[DFT-PBE] Na3F2Cl (C2/c, no. 15) (remark: doubtful: it includes the strain energy of another functional's geometry): ΔHf = -2.3 eV/atom
[DFT (r2SCAN)] Na2MnO3 (C2/m, no. 12) (remark: not the ground state): ΔHf = -2.0 eV/atom
[MACE-MPA-0+D3(BJ) (machine-learned potential)] Ga4AlSb5 (I-4m2): ΔHf = -0.1 eV/atom
[DFT-PBE] Sr2NbInO6 (Fm-3m, no. 225): ΔHf = -2.6 eV/atom
[BLYP] NbW2CN2 (P3m1, no. 156) (remark: doubtful: it includes the strain energy of another functional's geometry): ΔHf = -0.3 eV/atom
[DFT-PBEsol] NbZrN2 (P-6m2): ΔHf = -1.8 eV/atom
[MACE-MPA-0 (machine-learned potential)] Mg3PAs (Cmme): ΔHf = -0.5 eV/atom
[vdW-DF-C09] cubic perovskite strontium zirconate: ΔHf = -3.6 eV/atom [measured: SrZrO3 (Pnma): formation enthalpy = -1767.3 kJ/mol (298 K)]
[MACE-MPA-0 (machine-learned potential)] Sn3Ge2Si (P3m1, no. 156): ΔHf = 0.1 eV/atom
[PBE+D3] GaB5N4P2 (P3m1) (remark: doubtful: it includes the strain energy of another functional's geometry): ΔHf = 0.1 eV/atom
[optB88-vdW] Ca2TiMoO6 (Fm-3m, no. 225): ΔHf = -3.2 eV/atom
[PBE+U] Zn3Fe4O6F6 (I-42m): ΔHf = -1.8 eV/atom
[DFT-PBE] ordered Ti0.5Zr0.5C (P4/nmm, no. 129) (remark: doubtful: it includes the strain energy of another functional's geometry): ΔHf = -0.8 eV/atom
[DFT (r2SCAN)] zinc silicon nitride (P-6m2, no. 187): ΔHf = -0.1 eV/atom
[DFT (r2SCAN)] Pd2GeSi (Pmn21) (remark: doubtful: it includes the strain energy of another functional's geometry): ΔHf = -0.5 eV/atom
[RPBE] Ge3Si2C (P3m1, no. 156) (remark: doubtful: it includes the strain energy of another functional's geometry): ΔHf = 0.4 eV/atom